DFT results

[ωB97X-D3(BJ)] ScCl2F···HF precursor complex on the gas-phase protolysis pathway to ScClF2 + HCl, calculated as a singlet: distance between the H and Cl atoms that become bonded in the reaction = 2.07 Å, H-Cl Mayer bond order (bond formed by the reaction) = 0.14